Computed values

Si (space group Fd-3m, No. 227), N replacing Si at the coherent twin interface with (111) twin plane, charge +1, relative to its site in the bulk by HSE06 on r2SCAN geometries (VASP) (remark: not checked against measurements) -> site energy (1.2 Å from the fault's middle, in hexagonal stacking) 0.008 eV, site energy (2.0 Å from the fault's middle, in cubic stacking) -0.005 eV, site energy (5.1 Å from the fault's middle, in cubic stacking) -0.002 eV
Ge (space group Fd-3m, No. 227), P replacing Ge at the coherent twin interface with (111) twin plane, charge +1, relative to its site in the bulk by r2SCAN (VASP) (remark: not checked against measurements) -> site energy (1.2 Å from the fault's middle, in hexagonal stacking) -0.018 eV, site energy (2.1 Å from the fault's middle, in cubic stacking) -0.022 eV, site energy (4.5 Å from the fault's middle, in cubic stacking) 0.001 eV, site energy (5.3 Å from the fault's middle, in cubic stacking) -0.004 eV
GaAs (space group F-43m), C on As's site at the intrinsic stacking fault on (111), charge -1, relative to its site in the bulk on the polar fault's lower-energy side by PBEsol on rescaled r2SCAN geometries (VASP) (remark: not checked against measurements; uncertain by about 0.005 eV from the potential step across the fault) -> site energy (0.4 Å from the fault's middle towards the anion face, in hexagonal stacking) 0.056 eV, site energy (2.9 Å from the fault's middle towards the cation face, in hexagonal stacking) 0.043 eV, site energy (3.7 Å from the fault's middle towards the anion face, in cubic stacking) 0.015 eV
SiC (space group P6₃mc, No. 186), vanadium occupying the silicon site at a fault with the (4,1) stacking sequence on the (0001) plane, 4H polytype, Zhdanov numbers counted towards the Si face, charge +1, relative to its cubic site in the bulk on the polar fault's lower-energy side by PBEsol on rescaled r2SCAN geometries (VASP) (remark: not checked against measurements; uncertain by about 0.005 eV from the potential step across the fault) -> site energy (0.3 Å from the fault's middle towards the cation face, in cubic stacking) 0.060 eV, site energy (2.2 Å from the fault's middle towards the anion face, in cubic stacking) 0.015 eV, site energy (4.7 Å from the fault's middle towards the anion face, in cubic stacking) 0.001 eV